DFT results

[rVV10] HfGeW₂O₁₀ (Pmm2) (remark: doubtful: the gap is so narrow that the bands may be inverted): direction-averaged hole mass mh (harmonic mean) = 2.708 m0
[HSE06@PBE] CdHgZnTe3 (Imm2), (010) surface, 9.2 Å film: valence band maximum below the vacuum level = 5.55 eV
[PBE+D3(BJ)] AsI₃ (R3̄): bulk modulus B0 = 14 GPa
[PW91] AlInGa₆P₂As₆ (Cm) (remark: doubtful: it includes the strain energy of another functional's geometry): enthalpy of formation = -0.34 eV atom⁻¹
[r2SCAN] Hf₃ZrTi₂N₆ (P1̄), vanadium at the titanium position, 1 out of 4: ΔE_sub = 1.17 eV
[PBE+D3(BJ)] InGaSe2 (R3m), Sb substituting for Se (next to 3 In), 12.5% Sb: calculated gap between the highest occupied and lowest unoccupied levels = 0.000 eV
[PBE] TiNbCN (P4/mmm), (110) face, 8.7 Å thick (remark: doubtful: it includes the strain energy of another functional's geometry): specific surface energy = 1.30 J/m²
[HSE06] Na₂CuInP₂ (P4̄m2), (001) face, 14.2 Å thick: valence band maximum below the vacuum level = 2.56 eV
[revPBE] NiCu (C2/m), (100) surface, 16.2 Å film: density of states within about 0.2 eV of the Fermi energy = 1.091 states/eV per atom, spin polarization near EF = -50.43 %, largest single-site spin moment (m_max) = 0.366 μ_B
[r2SCAN] ordered TaAs₀.₂₅P₀.₇₅ (Cm): cell volume per atom = 16.2 A^3/atom
[PBE+D4] trigonal Te, Bi(Te) defect, 1 out of 27 (remark: doubtful: it includes the strain energy of another functional's geometry): ΔE_sub = -0.21 eV
[MACE-MPA-0 (machine-learned potential)] TaNb₂AsP₂ (Cm): aggregate shear-wave velocity VS = 3.622 km/s, Debye temperature from elastic constants = 474.4 K
[PET-OMat-S (machine-learned potential)] Ir₂NiSi₆ (Immm), (100) face, 3.9 Å thick: specific surface energy = 1.30 J/m²
[PBEsol] beta-Si₃N₄, (0001) face, 4.4 Å thick: electron affinity = 4.63 eV; vs measured: Si3N4 (amorphous): electron affinity 2 eV
[PBE+D3(BJ)] HfI₄ (P2/c): enthalpy of formation = -1.24 eV atom⁻¹; vs measured: HfI4 (C2/c): formation enthalpy -493.7 kJ/mol (298.15 K)
[PBEsol] Cd₂Zn₆S₇Se (P3m1), neutral V(Cd) defect (next to 3 S and 1 Se), simulation box of 48 atoms: average outward relaxation of the first-neighbor shell around the defect = -0.290 Å, displacement d_max of the most displaced host atom = 0.299 Å
[PBEsol] TiAlO₃ (R3c), neutral V(O) defect, relative to the pure elements, supercell of 40 atoms: formation energy E_f = 6.17 eV
[r2SCAN] zeta′-Au₅Sn, Pd(Au) defect (next to 10 Au and 2 Sn), 20% Pd-doped: density of states within about 0.4 eV of the Fermi energy = 0.319 states/eV per atom
[PBEsol] CoPt, (110) slab, approximately 11 Å thick, with Si on the outermost Pt sites: ⟨dNN⟩ = 2.498 Å, thickness d from the bottommost to the topmost atom = 9.131 Å, first-neighbor distance from a substitutional site to the film's host atoms = 2.406 Å
[RPBE] FeNiB₂ (Pmn2₁), (100) face, 6.1 Å thick (remark: doubtful): work function Φ = 4.92 eV
[PBEsol] rock-salt ZnO (Fm3̄m), (001) face, 10.7 Å thick: ⟨dNN⟩ = 2.124 Å, distance between the top and bottom atomic planes of the slab = 8.579 Å, shortest nearest-neighbor distance = 2.106 Å
[LDA] AlN (Fm-3m), (110) surface, 15.7 Å film: valence band maximum below the vacuum level = 4.78 eV; vs measured: AlN (P63mc): ionisation energy 9.5 eV (air-exposed epitaxial film, unchanged after sputter and anneal, synchrotron ARUPS)
[PBE] ordered W₀.₁₂₅Mo₀.₈₇₅N (Cm): density of states within about 0.4 eV of the Fermi energy = 0.402 states/eV per atom
[PBE] Hf₃As₂S₃ (P6̄2m): calculated Eg = 0.00 eV